Computed values

hexagonal Re7B3 (#186) by r2SCAN meta-GGA → elastic modulus c11 620 GPa, elastic modulus c12 284 GPa, elastic modulus c13 277 GPa, elastic modulus c33 588 GPa, elastic modulus c44 139 GPa
orthorhombic CsLaZnTe3 (#63) by r2SCAN+rVV10 → elastic modulus c11 46.7 GPa, elastic modulus c12 13.3 GPa, elastic modulus c13 8.3 GPa, elastic modulus c22 23.5 GPa, elastic modulus c23 9.8 GPa, elastic modulus c33 59.2 GPa